{"formula": "orthorhombic PbZrSe3", "sg": "Pnma", "xc": "PET-OMAD-S (machine-learned potential)", "lowest optical phonon at the zone centre (negative if imaginary) [cm⁻¹]": 16.80}
{"formula": "tetragonal PbTa7O9", "sg": "P4/mmm", "xc": "MACE-MPA-0 (machine-learned potential)", "lowest optical phonon at the zone centre (negative if imaginary) [cm⁻¹]": -64.81}
{"formula": "orthorhombic Ti2Pb3", "sg": "Fdd2", "xc": "PET-OMat-S (machine-learned potential)", "lowest optical phonon at the zone centre (negative if imaginary) [cm⁻¹]": 40.43}
{"formula": "monoclinic Ru4Cu2NiAl7", "sg": "C2/m", "xc": "PET-OMat-S (machine-learned potential)", "lowest optical phonon at the zone centre (negative if imaginary) [cm⁻¹]": 122.4}
{"formula": "GaLuO3", "sg": "R3m", "xc": "DFT (PBEsol)", "lowest optical phonon at the zone centre (negative if imaginary) [cm⁻¹]": 60.49, "mean electronic relative permittivity": 5.078, "long-wavelength refractive index (mean over directions)": 2.253}
{"formula": "rhombohedral ordered GeS0.5Te0.5", "sg": "R3m", "case": "(0001) plane strained biaxially by -0.75%", "xc": "optB88-vdW", "lowest optical phonon at the zone centre (negative if imaginary) [cm⁻¹]": 61.25}
{"formula": "rhombohedral Mn2O3", "sg": "R-3", "case": "(0001) plane strained biaxially by -3%", "xc": "DFT (PBEsol)", "lowest optical phonon at the zone centre (negative if imaginary) [cm⁻¹]": 29.15}
{"formula": "monoclinic CrWP8", "sg": "C2", "xc": "PET-OMat-S (machine-learned potential)", "lowest optical phonon at the zone centre (negative if imaginary) [cm⁻¹]": 121.5}
{"formula": "Cs2Ba2PAs", "sg": "P4mm", "xc": "MACE-MPA-0 (machine-learned potential)", "lowest optical phonon at the zone centre (negative if imaginary) [cm⁻¹]": 35.28}
{"formula": "wurtzite InN", "sg": "P63mc", "case": "+2.25% biaxial strain in the (0001) plane", "xc": "DFT (r2SCAN)", "lowest optical phonon at the zone centre (negative if imaginary) [cm⁻¹]": 91.32}
{"formula": "alpha-Ti3Au", "sg": "Pm-3m", "xc": "EAM (force field)", "lowest optical phonon at the zone centre (negative if imaginary) [cm⁻¹]": 116.7}
{"formula": "cubic BaCaRuGaO6", "sg": "F-43m", "xc": "DFT (PBEsol)", "remark": "not the ground state", "lowest optical phonon at the zone centre (negative if imaginary) [cm⁻¹]": -173.2}
{"formula": "monoclinic Ca8Te3SeH8", "sg": "C2/m", "xc": "PET-OMat-S (machine-learned potential)", "lowest optical phonon at the zone centre (negative if imaginary) [cm⁻¹]": 49.27}
{"formula": "Ag8Ga", "sg": "I4/mmm", "xc": "DFT (PBEsol)", "lowest optical phonon at the zone centre (negative if imaginary) [cm⁻¹]": 82.67}
{"formula": "orthorhombic Fe2Mn", "sg": "Immm", "xc": "MACE-MPA-0 (machine-learned potential)", "remark": "not the ground state", "lowest optical phonon at the zone centre (negative if imaginary) [cm⁻¹]": 141.5}
{"formula": "triclinic C12H36Cl12O6S6Tc3", "sg": "P-1", "case": "pressure: 3 GPa", "xc": "r2SCAN+rVV10", "lowest optical phonon at the zone centre (negative if imaginary) [cm⁻¹]": 41.65}
{"formula": "Cr3B2", "sg": "P4/mbm", "xc": "MACE-MPA-0 (machine-learned potential)", "lowest optical phonon at the zone centre (negative if imaginary) [cm⁻¹]": 178.1}
{"formula": "monoclinic YAlN2", "sg": "C2/m", "xc": "PET-OMAD-S (machine-learned potential)", "lowest optical phonon at the zone centre (negative if imaginary) [cm⁻¹]": -233.7}
{"formula": "hexagonal CsSnSb", "sg": "P6_3mc", "xc": "MACE-MPA-0 (machine-learned potential)", "lowest optical phonon at the zone centre (negative if imaginary) [cm⁻¹]": 26.85}
{"formula": "orthorhombic BaAgCuSe2", "sg": "Cmme", "xc": "DFT (PBEsol)", "lowest optical phonon at the zone centre (negative if imaginary) [cm⁻¹]": -45.08}
{"formula": "rhombohedral Pr2SeH4", "sg": "R-3m", "xc": "MACE-MPA-0 (machine-learned potential)", "lowest optical phonon at the zone centre (negative if imaginary) [cm⁻¹]": 80.55}
{"formula": "orthorhombic Ni5B2", "sg": "Cmmm", "xc": "DFT (PBEsol)", "lowest optical phonon at the zone centre (negative if imaginary) [cm⁻¹]": 144.4}
{"formula": "tetragonal Cu5Hg2Al", "sg": "I4/mmm", "xc": "hybrid DFT (HSE06)", "lowest optical phonon at the zone centre (negative if imaginary) [cm⁻¹]": -34.25}
{"formula": "SrNiSO6", "sg": "P312", "xc": "DFT (PBEsol)", "lowest optical phonon at the zone centre (negative if imaginary) [cm⁻¹]": 129.9}
{"formula": "PtCuPS2", "sg": "Cmc21", "xc": "DFT (PBEsol)", "lowest optical phonon at the zone centre (negative if imaginary) [cm⁻¹]": 87.86}
{"formula": "tetragonal ordered Sn0.5Ge0.5S", "sg": "P4/mmm", "xc": "SevenNet-l3i5 (machine-learned potential)", "lowest optical phonon at the zone centre (negative if imaginary) [cm⁻¹]": -160.0}
{"formula": "Ti4GaC2S", "sg": "P-6m2", "xc": "hybrid DFT (HSE06)", "lowest optical phonon at the zone centre (negative if imaginary) [cm⁻¹]": 107.3}
{"formula": "monoclinic Sr3RhC3P2N", "sg": "Pm", "xc": "DFT (PBEsol)", "lowest optical phonon at the zone centre (negative if imaginary) [cm⁻¹]": 49.82}
{"formula": "tetragonal Li2CN2", "sg": "I4/mmm", "case": "+1% (001) biaxial strain, out-of-plane dimension fixed", "xc": "DFT (LDA)", "lowest optical phonon at the zone centre (negative if imaginary) [cm⁻¹]": 292.4, "mean electronic relative permittivity": 2.813, "long-wavelength refractive index (mean over directions)": 1.677, "birefringence (extraordinary less ordinary index)": 0.458}
{"formula": "rhombohedral MgLa2HfO6", "sg": "R3", "xc": "SevenNet-l3i5 (machine-learned potential)", "lowest optical phonon at the zone centre (negative if imaginary) [cm⁻¹]": 53.44}
{"formula": "rhombohedral ZnSiO3", "sg": "R32", "xc": "rigid-ion Morse (force field)", "lowest optical phonon at the zone centre (negative if imaginary) [cm⁻¹]": 146.1}
{"formula": "Mg2Hg3Te5", "sg": "I-4m2", "xc": "DFT (PBEsol)", "lowest optical phonon at the zone centre (negative if imaginary) [cm⁻¹]": 20.24, "onset of strong absorption (10 per μm) [eV]": 1.599, "reflectance at 589 nm [%]": 36.18, "refractive index at 589 nm": 3.428, "extinction coefficient at 589 nm": 1.371, "refractive index at 193 nm": 1.264}